formula & symmetry & case & method & result \\
\hline
Cr3Mn3Zn2C2 & P-4m2 & -0.75% biaxial strain in the (110) plane & PBE & DOS near E$_{F}$ (about ±0.2 eV) 0.866 states/eV per atom; spin polarisation in the vicinity of the Fermi level 21.13 %; highest spin magnetic moment among all atomic sites 2.079 μB; energy relative to the unstrained structure 1.268 meV/atom; direction-averaged in-plane stress σ$_{ip}$ (positive for tension) -2.144 GPa \\
Pb$_{3}$Ge$_{2}$Si & P3m1 & - & PBEsol & DOS near E$_{F}$ (about ±0.2 eV) 0.159 states/eV per atom \\
Al$_{4}$Te & P4$_{2}$/nmc & - & PBEsol & DOS near E$_{F}$ (about ±0.2 eV) 0.460 states/eV per atom \\
VMoC & P3m1 & +1% (11$\bar{2}$0) biaxial strain & optB88-vdW & DOS near E$_{F}$ (about ±0.2 eV) 0.518 states/eV per atom; mean Fermi speed 4.371 10⁵ m/s \\
Ni$_{2}$PI & Cm & - & PBE & DOS near E$_{F}$ (about ±0.2 eV) 0.667 states/eV per atom; mean Fermi speed 3.616 10⁵ m/s \\
ZrNbTi$_{2}$Si$_{4}$ & Pmmm & pressure: 2.5 GPa & r2SCAN & DOS near E$_{F}$ (about ±0.2 eV) 0.501 states/eV per atom \\
AlB2-type NbB2 & P6/mmm & - & PW91 & DOS near E$_{F}$ (about ±0.2 eV) 0.341 states/eV per atom; mean Fermi speed 8.196 10⁵ m/s \\
Ni$_{3}$In$_{2}$Sb$_{2}$ & Cm & - & r2SCAN & DOS near E$_{F}$ (about ±0.2 eV) 0.442 states/eV per atom \\
VBiAl$_{2}$O$_{6}$ & R3 & - & PBEsol & DOS near E$_{F}$ (about ±0.2 eV) 0.546 states/eV per atom; spin polarisation in the vicinity of the Fermi level 100 %; highest spin magnetic moment among all atomic sites 1.855 μB \\
CrMnB8 & C2/m & - & LDA & DOS near E$_{F}$ (about ±0.2 eV) 0.223 states/eV per atom; spin polarisation in the vicinity of the Fermi level 29.22 %; highest spin magnetic moment among all atomic sites 0.401 μB \\
IrPdGe2 & P21 & - & PBE & DOS near E$_{F}$ (about ±0.2 eV) 0.571 states/eV per atom \\
HfTa$_{2}$NbC$_{4}$ & I4/mmm & - & r2SCAN & DOS near E$_{F}$ (about ±0.2 eV) 0.285 states/eV per atom \\